Simulation summary

Task: estimate the rVV10 result for Zr₂S₃Te (Pm).
Answer: electronic density of states near the Fermi level (within about 0.2 eV) 0.110 states/eV per atom, shear modulus (VRH average) 19.06 GPa, Young's modulus E in the Hill approximation 47.62 GPa and Poisson's ratio (Hill) 0.249

Task: estimate the PBEsol+SOC result for AuCu (P6̄m2).
Answer: electronic density of states near the Fermi level (within about 0.2 eV) 0.317 states/eV per atom

Q: What does HSE give for PtPd (I41/amd)?
A: The electronic density of states near the Fermi level (within about 0.2 eV) is 1.297 states/eV per atom and the mean carrier speed at the Fermi energy is 3.369 10⁵ m/s.

Task: estimate the rVV10 result for Sn₂SSeTe₂ (P3m1).
Answer: electronic density of states near the Fermi level (within about 0.2 eV) 0.426 states/eV per atom

Q: What does EV93 give for La₂Ag₂O₅ (C2/m) (external pressure of 4 GPa)?
A: The electronic density of states near the Fermi level (within about 0.2 eV) is 0.274 states/eV per atom.

Q: What does GGA-PBEsol give for Nb₂Ru₃In (P4/mmm)?
A: The electronic density of states near the Fermi level (within about 0.2 eV) is 0.786 states/eV per atom, the isotropically averaged Drude plasma energy is 3.292 eV, the basal-plane Drude plasma energy ħω_p is 3.963 eV, the intraband plasma frequency ω_p (E ∥ c) is 1.046 eV, the direction-averaged ρλ is 14.77 10⁻¹⁶ Ω m² and the bulk resistivity × MFP, basal plane is 10.34 10⁻¹⁶ Ω m².

Q: What does r²SCAN give for RuCuZn₂ (P4/mmm)?
A: The electronic density of states near the Fermi level (within about 0.2 eV) is 0.364 states/eV per atom, the mean carrier speed at the Fermi energy is 4.989 10⁵ m/s, the isotropically averaged Drude plasma energy is 4.882 eV, the basal-plane Drude plasma energy ħω_p is 5.108 eV, the intraband plasma frequency ω_p (E ∥ c) is 4.395 eV and the direction-averaged ρλ is 12.13 10⁻¹⁶ Ω m².

Q: What does LDA give for Fe₂Co₂PtNi (P4/mmm)?
A: The electronic density of states near the Fermi level (within about 0.2 eV) is 1.149 states/eV per atom, the spin polarisation in the vicinity of the Fermi level is -68.90 % and the maximum site-projected spin moment is 2.679 μB.